First-principles data

## Sn4CdS5 (space group I4)
HSE06 results
remark: doubtful: it includes the strain energy of another functional's geometry
energy of formation: -0.37 eV/atom

## CsCl-type iron monosilicide
r2SCAN+SOC results
density of states within about 0.2 eV of the Fermi level: 0.296 states/eV per atom

## Na2LiRhCl6 (space group R3)
vdW-DF results
remark: without LO-TO splitting
top optical phonon: 300 cm-1

## PbCaTe2 (space group P4/mmm)
RPA@r2SCAN results
energy of formation: -1.16 eV/atom